Simulation summary

crystal & symmetry & theory & result \\
\hline
AgF3 & Fd-3m & r2SCAN meta-GGA & energy of formation -1.12 eV/atom \\
Ni4Ta3Si4 & Immm & DFT (PBE) & bulk modulus 210 GPa \\
Cs2HfTe3 & Cmcm & r2SCAN meta-GGA & calculated band gap 1.30 eV \\
Os2Na2K4O11 & P4mm & r2SCAN meta-GGA & energy of formation -1.54 eV/atom \\